Simulation summary

At the DFT (r2SCAN) level, an O atom (bonded to 1 In and 3 Zn; 3.15 Å from the defect) at interstitial H (charge -1; as a hydroxyl; nearest metals In at 2.5 Å, Ga at 2.5 Å, Ga at 2.6 Å, Zn at 2.6 Å and In at 3.1 Å) in InGaZnO4 (amorphous, low density, 5.53 g/cm³) (remark: not checked against measurements; a learned potential made the glass; metals trap two of the electrons, and in HSE06 such forms are almost never as stable as charge +1; includes a lasting rearrangement of the glass; without the cell's charged background, about 0.2 eV higher per unit of positive charge; with the core hole its sign may differ) shows an initial-state ΔBE(O 1s) vs. the O mean in the defect-free film of 0.06 eV and an initial-state O 1s core-level binding energy shift relative to the same atom in the defect-free structure of -0.36 eV. According to DFT (r2SCAN), CoSi2 in Fm-3m (fluorite-type structure, in biaxial tension in (111), equal strains in the plane, free along its normal) has a stiffness of the softest long-wavelength acoustic mode at 4% biaxial strain of 26.3 GPa. According to DFT (r2SCAN), diffusion of interstitial Co in monoclinic HfO2 (path: the lowest for long-range travel along one line, charge +2) (remark: a change of spin could lower the barrier; a rival form or path lies close; not checked against measurements) has a migration volume (positive if pressure raises the barrier) of 6.5 Å^3. At the a collision-limit estimate on r2SCAN-D4//PBE0-D3(BJ) with Lindemann falloff level, the gas-phase reaction Al(CH2CHCH2)(N(CH3)2)2 → Al(N(CH3)2)2 + CH2CHCH2 (remark: not checked against measurements) shows an upper bound on the rate constant as log10(k/s⁻¹), 300 °C, 100 Pa N2 of -3.7. At the r2SCAN+rVV10 level, a 5-atom W cluster on TiN(111), with a full layer of O in the places of the next N, and H on one O in three (unreacted with the surface) (remark: this method missed its lab check; rests on an intact structure that is metastable against reacting with the surface; an idealized termination; the flat form isn't level) shows an energy of the heaped or upright form less the flat-lying form of -1.46 eV. According to ωB97M-V/SMD//B3LYP-D4, the cleavage of the Si–O bond by HF in water for the Si(OSiH3)(OH)F-OSiH3 cluster model of SiO2 (with 3 extra explicit water molecules and 1 M etchant, via an associative route) (remark: this method missed its lab check; the change with temperature is unreliable) has a maximum Gibbs energy rise from the reactants or any minimum to a later transition state at 80 °C of 55.7 kJ mol⁻¹ and a log10 of the reaction rate per bond in 1/s from the Eyring equation at 80 °C with 1 M etchant of 4.6. According to transition-state theory on RPBE with r2SCAN+rVV10's prefactor, the Mo monomer on W(110) with a quarter of the first-layer atoms replaced by Ni (remark: not checked against measurements; the added element's arrangement is assumed) has a k_hop per path along the easiest direction (T = 25 °C) of 1.7e-06 s⁻¹, a k_hop per path along the easiest direction (T = 100 °C) of 0.0079 s⁻¹, a k_hop per path along the easiest direction (T = 250 °C) of 120 s⁻¹ and a k_hop per path along the easiest direction (T = 400 °C) of 26000 s⁻¹. According to ωB97M-V//ωB97X-D3(BJ), the gas-phase reaction ReO2Cl⁻ → ReOCl⁻ + O (remark: not checked against measurements) has a dissociation energy D_0 of 6.99 eV. At the binary-encounter-Bethe (BEB) theory on Hartree-Fock orbitals with an ωB97M-V threshold level, gaseous W(vinyl)Cl5 (name: pentachloro(vinyl)tungsten) (remark: not checked against measurements; Hartree-Fock's electronic state may differ from DFT's) shows a total ionisation cross section σ_ion for 12 eV electrons of 0.322 Å², a total ionisation cross section σ_ion for 15 eV electrons of 2.47 Å², a total ionisation cross section σ_ion for 20 eV electrons of 7.93 Å², a total ionisation cross section σ_ion for 30 eV electrons of 15.6 Å², a total ionisation cross section σ_ion for 50 eV electrons of 22.0 Å² and a total ionisation cross section σ_ion for 70 eV electrons of 23.3 Å². According to RPBE + Boltzmann transport, B2 AgZn (remark: the same calculation in r2SCAN missed its lab check) has an electron mean free path λ at 295 K, from the ρλ product and the phonon-limited resistivity of 11.8 nm and a current-weighted average mean free path of electrons at 295 K of 12.2 nm. At the HSE06 on r2SCAN+rVV10 geometries level, zinc blende AlN with Lu on 33.3% of the cation sites (stress-free, one quasi-random Al32Lu16N48 cell) (remark: not checked against measurements) shows a ΔE_VBM with respect to the wurtzite phase (aligned at anion sites) of -0.07 eV and a CBM relative to wurtzite CBM (aligned at the anions) of -0.43 eV. At the transition-state theory on HSE06-D3(BJ)//r2SCAN+rVV10 level, the reaction O-H* + Ru(EtCp)2 → O-Ru(EtCp)* + EtCpH (Ru(EtCp)2 = bis(ethylcyclopentadienyl)ruthenium) at a full inhibitor layer of butanoic acid (bound by nPrCOOH + OH* → C4H7O2* + H2O; 3.4 per nm²), less one molecule per cell, on amorphous SiO2 with 4.1 OH/nm² (at a gas pressure of 10 Pa, in a 1.45 nm² simulation cell) (remark: not checked against measurements; an unconfirmed saddle; one patch of a glass that a learned potential made; the slab has a lower form; with estimated vibrations) shows an Arrhenius Ea of the reaction from the adsorbed state at 250 °C of 2.17 eV, a log10(k/s⁻¹) from the adsorbed state at 250 °C of -9.8, a log10 of the back-reaction rate constant in s⁻¹ at 250 °C of 7.3 and a lg of the reactive collision probability at the surface at 250 °C of -21.5. According to r2SCAN+rVV10, a vacuum-separated Hf0.5Zr0.5O2 (010) slab containing 4 cation planes and constructed from the non-centrosymmetric orthorhombic structure (space group Pca2_1) (spontaneous polarization along c, Hf and Zr on alternating atomic planes, 2:1 F-for-O exchange, 2 O replaced per 27 Å² of each surface) (remark: not checked against measurements; it may have no barrier to the lower form; only metastable) has a polar displacement at the film centre normalised to bulk, projected on the bulk polarisation direction of 114 %, a magnitude of the in-plane cation–anion polar displacement at the film center of 0.329 Å and an unsigned cation–anion polar displacement along the film normal at mid-thickness of 0.029 Å. At the DFT-PBEsol level, monolayer MoS2 with an adsorbed Ti_3 cluster (lowest-energy structure found, unreacted with the surface) (remark: the same calculation in r2SCAN+rVV10 missed its lab check; rests on an intact structure that is metastable against reacting with the surface) shows a per-atom dissociation energy of the supported cluster into isolated adatoms of 1.51 eV, a binding energy of one atom to the rest of the adsorbed cluster, relative to an isolated adatom (positive if bound) of 3.11 eV, a formation energy per metal atom (reference: bulk metal) of 1.27 eV and an average binding energy per atom of the supported cluster, free-atom reference (positive = bound) of 4.55 eV. At the transition-state theory on r2SCAN-D4//PBE0-D3(BJ) level, the gas-phase reaction Nb(NtBu)(OtBu)3 → Nb(NtBu)(OH)(OtBu)2 + Me2C=CH2 (remark: not checked against measurements) shows a log10 of the high-pressure-limit rate constant in s⁻¹ at 200 °C of -10.4, a log10 of the high-pressure-limit rate constant in s⁻¹ at 300 °C of -6.1 and a log10 of the high-pressure-limit rate constant in s⁻¹ at 400 °C of -3.0. According to r2SCAN ΔSCF on HSE06 geometries, an Al atom (bonded to 5 O at 1.83 to 1.89 Å; 2.6 Å from the defect's centre; 4.9 Å into the amorphous Al2O3 from the interface) at interstitial H (charge +1; 4.1 Å into the amorphous Al2O3 from the interface) in a stack of a-Al2O3 on a-In3GaZn2O8 (remark: atoms' shifts narrowly missed their lab check; one small model of the interface; includes a wider rearrangement of the stack; the frozen core made Al's shifts 12% off in test molecules) has a defect-induced shift in the Al 2p binding energy of the same atom of 0.52 eV. At the r2SCAN + Boltzmann transport level, hexagonal close-packed Ru(11-20) with one N adsorbate per cell (A = 80 Å² per surface cell) (remark: this method missed its lab check) shows a diffuse scattering fraction 1 - p (0 for specular scattering) of 0.791, a current-direction-averaged slope of film resistivity versus inverse thickness per surface, thick-film limit of 6.09 μΩ cm nm, a surface-scattering contribution to the resistivity–thickness product per surface, thick-film limit, current along [0001] of 3.12 μΩ cm nm, a surface-scattering contribution to the resistivity–thickness product per surface, thick-film limit, current along [1-100] of 9.07 μΩ cm nm, a non-specular (diffuse) scattering cross section per defect of 13.0 Å² and a ρt (defective) − ρt (clean), scaled to an areal defect density of 1 nm⁻² of 1.00 μΩ cm nm. At the optB88-vdW//rev-vdW-DF2 level, the reaction SiI3OC(CH3)(CHC(CH3)(O))* → acac* + SiI3* on Co/Si-terminated CoSi(100) (acac: acetylacetonate) (remark: the same calculation in rev-vdW-DF2 missed its lab check; a lower, chelated state may have been missed; only an estimate, as no saddle converged; further bonds break past the saddle) shows a transition-state energy relative to the adsorbed reactant of 0.60 eV. According to CCSD(T)//ωB97X-D3(BJ), the gas-phase dissociative ionization e⁻ + GeHMeCl2 → GeHCl2⁺ + CH3 + 2 e⁻ (remark: not checked against measurements) has a 0 K thermochemical limit for the reaction of 11.58 eV. At the scalar-relativistic LDA level, an isolated Cl⁰–Cd⁰ atom pair (lowest state found, referenced to the free atoms) (remark: not checked against measurements) shows an interaction energy ΔE_int at 2.2 Å of -2.318 eV. According to HSE06 (partly with r2SCAN force constants) + T-matrix and Boltzmann transport, P_O in bromellite (BeO) (neutral charge state, 1 unpaired electron, defect concentration 1 × 10²⁰ cm⁻³) (remark: the same calculation in r2SCAN missed its lab check; leaves out scattering by the defect's spin or reorientation; the change in the bonds probably reaches beyond the atoms calculated; from a small supercell, whose images affect the defect strongly) has an avg. phonon-defect relaxation rate 1/τ_def (f = 3 THz) of 5.0 ns⁻¹, an avg. phonon-defect relaxation rate 1/τ_def (f = 4 THz) of 25 ns⁻¹, an avg. phonon-defect relaxation rate 1/τ_def (f = 6 THz) of 180 ns⁻¹, an avg. phonon-defect relaxation rate 1/τ_def (f = 8 THz) of 260 ns⁻¹, an avg. phonon-defect relaxation rate 1/τ_def (f = 12 THz) of 140 ns⁻¹ and an avg. phonon-defect relaxation rate 1/τ_def (f = 16 THz) of 140 ns⁻¹. According to ωB97M(2)//PBE0-D3(BJ), the gas-phase reaction AlMe2(dmp) → AlMe2 + dmp (dmp: 3-dimethylaminopropyl) (remark: not checked against measurements) has a reaction enthalpy for bond cleavage at 298 K of 439.6 kJ mol⁻¹. According to LAK on r2SCAN geometries, an O atom (bonded to 1 In, 1 Ga and 1 Zn; 3.22 Å from the defect) at interstitial H (charge -1; as H on metal; nearest metals Ga at 1.6 Å, Ga at 2.4 Å, Ga at 2.7 Å, Ga at 2.8 Å and Zn at 3.4 Å) in amorphous In-Ga-Zn-O (In:Ga:Zn = 1:2:1) (remark: such values missed their lab check; a learned potential made the glass; usually not the lowest form at this charge) has a C_Q(¹⁷O) of 5.50 MHz. According to DFT (r2SCAN), a free-standing 1.84 nm thick (110) film of CuAl2 in I4/mcm (17 atomic layers, both faces Al-terminated and cut 1.35 Å above the next Al layer, with 4.9 N atoms/nm² adsorbed in an ordered layer on the top face) has a z(N) − z(highest film atom) of 0.15 Å and a shortest N–Al adsorbate–substrate distance of 1.81 Å. According to ωB97M-V//ωB97X-D3(BJ), the gas-phase dissociation W(CO)4(NH3)⁺ → W(CO)3(NH3) + CO⁺ (remark: not checked against measurements; far from the other functionals) has a dissociation energy D_0 of 8.88 eV. According to DD-RSH-CAM, Cd_Zr in monoclinic ZrO2 in P2_1/c (remark: this charge state isn't settled) has a closest cadmium–oxygen distance, charge state -2 of 2.18 Å and a Δr(Cd) from the lattice site, q = -2 of 0.07 Å. According to r2SCAN-D4/SMD//B3LYP-D4, the reaction of aqueous H2F3⁻ with Si(OSiH3)3-H (a cluster model of the native oxide on silicon) that breaks the Si-H bond (with 3 extra explicit water molecules and 1 M etchant, via an associative route) (remark: this method missed its lab check) has a ΔG(separated reactants → reactant complex) at 25 °C of 29.5 kJ mol⁻¹, a first transition-state Gibbs energy referenced to infinitely separated reactants (silicon–fluorine bond formation and 2 hydrogen transfers, 25 °C) of 44.8 kJ mol⁻¹, a Gibbs energy change from the separated reactants to the first intermediate (adduct) at 25 °C of 35.7 kJ mol⁻¹, a free energy of the Si–F bond-forming/H-transfer transition state TS2 at 25 °C relative to the reactants at infinite separation of 67.1 kJ mol⁻¹, a Gibbs free energy change from the separated reactants to the second intermediate, an adduct, at 25 °C of 38.7 kJ mol⁻¹ and a Gibbs energy of the third transition state relative to the separated reactants (Si-H breaks and 3 H transfers, 25 °C) of 54.9 kJ/mol. At the detailed balance with unit sticking on optB88-vdW//rev-vdW-DF2 level, CH4_ads on copper (111) (remark: the same calculation in rev-vdW-DF2 missed its lab check on binding energies) shows a log10 k_des(200 °C) in s⁻¹ of 11.1, a log10 k_des(300 °C) in s⁻¹ of 11.2 and a log10 k_des(400 °C) in s⁻¹ of 11.2. At the PBE0-D3(BJ)/SMD//B3LYP-D4 level, the aqueous cleavage of the Si-N bond of Si(NH2)2-NH in the ring Si(NH2)2NH(SiH2NH) (a cluster model of silicon nitride) by HF with H3O⁺ (3 additional explicit water molecules, 1 M preassociated etchant, associative pathway) (remark: this method missed its lab check) shows a ΔG(separated reactants → reactant complex) at 25 °C of -31.0 kJ mol⁻¹, a ΔG at 25 °C from the separated reactants to the first transition state (Si–F bond formation with hydrogen transfer) of -14.6 kJ mol⁻¹, a Gibbs energy change from the separated reactants to the first intermediate (adduct) at 25 °C of -68.0 kJ mol⁻¹, a Gibbs free energy change from the separated reactants to the second intermediate, an adduct, at 25 °C of -123.2 kJ mol⁻¹, a Gibbs free energy of TS3 (Si-N bond cleavage) relative to the separated reactants at 25 °C of -119.0 kJ mol⁻¹ and a Gibbs free energy change from the separated reactants to the product complex at 25 °C of -218.1 kJ mol⁻¹. At the scalar-relativistic CCSD(T) level, an isolated Cd⁰–La⁰ atom pair (head-on approach along the lowest potential curve found, at the stated c.m. energy) (remark: not checked against measurements; less sure, as one determinant describes the pair poorly) shows a closest-approach distance at 3 eV of 2.250 Å. At the hybrid DFT (HSE06) level, Fe_Al in corundum (Al2O3) (charge +1, spin 1, about C1 symmetry, nucleus: O with 3 Al at 1.88 to 2.02 Å and 1 Fe at 1.90 Å, 1.9 Å from the atom with the most spin) shows a ¹⁷O Fermi contact term of -1.04 MHz, an anisotropic ¹⁷O hyperfine coupling constant b (A∥ = a + 2b) of 3.91 MHz, an electric quadrupole interaction constant eQV_zz/h of O-17 of -4.33 MHz, an electric field gradient asymmetry parameter of 0.65, a net spin within the atom's Voronoi cell of -0.015 electrons and an integrated p spin density inside the atomic PAW sphere of -0.018 electrons. At the r2SCAN+rVV10 level, a single Mn adatom on free-standing graphene containing a reconstructed V2(555-777) divacancy (remark: not checked against measurements; a lower path may be missing; assumes that the spin changes freely) shows a ΔE‡ for passage through the sheet, relative to the landing site of 3.21 eV.